Calculated properties

α-cristobalite SiO2(101) with 4.9 single silanols per nm², band of the symmetric N-C stretch of CH3 bonded to N (one mode per cell) at the reacting site after the step O-H* + SiMe2(NMe2)2 → O-SiMe2(NMe2)* + HNMe2, 1.6 nm² cell by GGA-PBEsol (remark: not checked against measurements; the product may have lower forms; rough, from few k-points) => IR intensity per cell summed over both in-plane directions 46 km/mol
2H-WSe₂, complex formed by rhenium on the tungsten site and interstitial hydrogen (Re_W–Hᵢ), 2H polytype, at the measured lattice, charge 0, C2v symmetry by r²SCAN => mean H–W distance (defect H to 2 W neighbours) 1.811 Å, net spin magnetic moment 0 μB
aqueous conversion of [Ti(C5H7O2)2(H2O)2]²⁺ (octahedral, singlet, ligand bound by 4 carbonyl O) to [Ti(C5H7O2)(C5H8O2)(OH)(H2O)]²⁺ (octahedral, singlet, ligand bound by 4 carbonyl O, protonated at C), balanced by liquid water; ligand, in any protonation state: acetylacetonate by ωB97M-V/SMD//B3LYP-D4 with 12 explicit outer waters and a learned potential's vibrations (remark: not checked against measurements; unsure by about 10 kJ/mol) => ΔG°(25 °C) 14.0 kJ/mol
InP (space group F4̄3m, no. 216), ordered alloy with Si on 1 of 8 In sites, neutral In7SiP8 cell of symmetry F-43m, in tension along [111], other stresses relaxed by RPBE (remark: not checked against measurements; earlier instabilities weren't tested) => tensile σ_ideal (first true-stress peak) 8.69 GPa, engineering tensile strain at peak stress 16.2 %, change in ideal tensile strength relative to the pure host -6.5 %
atomic N adsorbed on bare TaC(100), coverage 0.78 per nm² by vdW-DF2 => shortest bond length between an N atom of the adsorbate and an C atom of the surface 1.30 Å
a-InGaZnO₄ (cooling rate 270 K/ps), H atom (neighbours Zn at 1.65 Å (which has 3 O), Ga at 1.80 Å (4 O); nearest O at 2.48 and 2.53 Å) at an O vacancy with one H 4.0 Å away (charge +1; as H on metal; the missing O was bonded to 1 In and 2 Zn; the metals nearest to the vacant site are Zn at 1.8 Å, In at 2.2 Å, Zn at 2.3 Å, In at 2.8 Å and Ga at 3.1 Å) by r²SCAN (remark: such values missed their lab check, which had only other elements; a learned potential made the glass; includes a lasting rearrangement of the glass) => nuclear quadrupole coupling constant C_Q of ²H 0.069 MHz, EFG asymmetry parameter η 0.16
reaction ZrI4* + Al* → ZrI3* + AlI* on Al-terminated D023-ZrAl3(110) by r²SCAN+rVV10//rev-vdW-DF2 (remark: the same calculation in rev-vdW-DF2 missed its lab check; the saddle is only one stage's, and another may be higher; DFT didn't follow the whole path) => activation energy Ea (reference: reactants adsorbed separately) 0.71 eV
bare monoclinic HfO2(001), Al atom (bonded to 3 C, and to O of the surface) of intact adsorbed AlEt3, coverage 0.95 per nm² by r²SCAN ΔSCF on r²SCAN+rVV10 geometries (remark: its lab check passed, but had no case like this; the surface is metastable, as it has a lower form; its calibration, in a metal, may not carry over; at best metastable, as a reacted form is lower) => Al 2p3/2 core-level binding energy (CLBE, from the surface's pre-adsorption vacuum level, aligned to one measured peak) 78.07 eV
neutral Cl loss channel in DEA to gaseous HfCl₃(NH₃) leaving HfCl₂(NH₃)⁻ as a loosely bound complex by r²SCAN-D4//ωB97X-D3(BJ) (remark: not checked against measurements; another form is lower in this method) => 0 K thermochemical threshold energy 4.96 eV
bilayer of H-WSTe (S-W-Te from the bottom) in AbA BaB stacking, sites lettered from the bottom, anions in capitals by rev-vdW-DF2 (remark: not checked against measurements; rough, as the gap is nearly or fully closed) => Ev vs. top-surface vacuum level -3.343 eV, E_CBM − E_vac (top side) -3.265 eV
oxygen vacancy near the HfO₂/Si(001) interface, 2.7 Å into the amorphous HfO2 from interface 1, the upper (001) face of Si against HfO2 by r²SCAN (remark: one site in one model; one charge is only metastable; the same calculation in HSE06 missed its lab check) => ε(+1/0) − E_VBM, Si 1.06 eV
Cl in hcp Ru at the symmetric tilt grain boundary with boundary plane (202̄1) and rotation axis [12̄10], substituting on the most compressed Ru site, one solute atom per 0.72 nm² by r²SCAN (remark: this method missed its lab check) => energy change on moving the solute from a substitutional site in bulk Ru to the segregation site -0.30 eV
gas-phase protolysis Rh(EtCp)(chd) + HI → Rh(chd)I + EtCpH, EtCpH: 1-ethylcyclopentadiene, chd: 1,3-cyclohexadiene by r²SCAN-D4//ωB97X-D3(BJ) (remark: the same calculation in ωB97M-V missed its lab check on activation energies; the saddle lies below the separated products) => 298 K activation enthalpy for the singlet channel measured from the separated-reactant asymptote 26.5 kJ/mol
α-Al₂O₃ (space group R3̄c, no. 167), complex formed by magnesium on the aluminum site and silicon on the aluminum site (Mg_Al–Si_Al), charge +1, spin 1/2, about C1 symmetry, nucleus: O with 3 Al at 1.85 to 1.92 Å and 1 Mg at 2.09 Å, 2.68 Å from the atom with the most spin by r²SCAN on HSE06 geometries => eQV_zz/h at the ¹⁷O nucleus 2.99 MHz, spin density integrated over the atom's Voronoi cell 0.032 electrons
diamond cubic Si (space group Fd-3m), Te on Si's site next to interstitial O, charge +1, spin 1/2, about Cs symmetry by DD-PBE0 on HSE06 geometries (remark: probably depends on the cell's size) => sum of O atomic spin populations 0.01 electrons, sum of Si atomic spin populations 0.97 electrons, sum of Te atomic spin populations 0.02 electrons
ZrC (space group Fm-3m), Ti migration by the vacancy mechanism, on Zr's site, paired with a vacancy of Zr, rich limits set by the pure elements or spontaneous vacancies, ignoring other compounds by optB86b-vdW on r²SCAN geometries (remark: the same calculation in r2SCAN missed its lab check; a lower path may be missing; diffusion in real samples may be far faster) => Q with thermal equilibrium vacancies (Zr-rich limit) 12.17 eV, Q with thermal equilibrium vacancies (C-rich limit) 10.98 eV